Calculated properties

freestanding (011)-oriented nonpolar Pbcn ZrO2 thin film with a thickness of 8 cation layers, H2O adsorbed on both surfaces at 3 per 38 Å² each, indexed to lattice parameters 5.0, 5.6 and 5.2 Å | r2SCAN+rVV10 (remark: not checked against measurements; the Pbcn crystal isn't quite a minimum; sensitive to the arrangement of H) | average bond length d of H2O with 1 cation neighbor on the higher-vacuum-level side: 2.30 Å | average Bader charge q(H2O) at sites with 1 nearest-neighbour cation on the face of higher vacuum level: 0.00 e
M-phase (P21/c) Hf0.5Zr0.5O2 (110) film with 8 layers of metal ions and vacuum on both sides, Hf planes alternating with Zr planes, H2O coverage: 2 per 38 Å² cell on each face | r2SCAN+rVV10 (remark: not checked against measurements) | avg. M–H2O bond length (surface H2O, bound to 1 cation): 2.25 Å | average Bader charge per surface H2O with 1 cation neighbor: 0.01 e
unsupported (100) nanosheet of 6 cation layers taken from the θ polymorph of Al2O3 (C2/m), hkl for a 11.8 × 2.9 × 5.6 Å cell, 2×1 in-plane cell, +2 HF per face per 33 Å² | r2SCAN+rVV10 (remark: not checked against measurements) | avg. M–H2O bond length (surface H2O, bound to 1 cation): 1.91 Å | average Bader charge per surface H2O with 1 cation neighbor: 0.00 e